Computed values

compound & case & theory & remark & base-10 logarithm of the per-site rate (s⁻¹, per free site) of barrier crossing from the gas at 1 Torr and 400 °C & base-10 logarithm of the per-site rate (s⁻¹, per free site) of barrier crossing from the gas at 1 Torr and 600 °C & base-10 logarithm of the per-site rate (s⁻¹, per free site) of barrier crossing from the gas at 1 Torr and 800 °C & base-10 logarithm of the per-site rate (s⁻¹, per free site) of barrier crossing from the gas at 1 Torr and 1000 °C & log10 of the rate constant in s⁻¹ from the adsorbed state at 400 °C & log10 of the rate constant in s⁻¹ from the adsorbed state at 600 °C \\
\hline
clean, stepped (001) surface of silicon (2×1, SB steps, rebonded edge) & reaction SiHCl3(g) → SiCl3* + H* (dissociative adsorption) at the two atoms of the upper terrace's last dimer (bare Si and bare Si), 4.73 nm² surface cell & transition-state theory on r2SCAN+rVV10 & this method missed its lab check on barriers; the steps were kept buckled, though a level form with spins is lower in some methods & 0.6 & 0.8 & 1.0 & 1.1 & 8.6 & 9.4 \\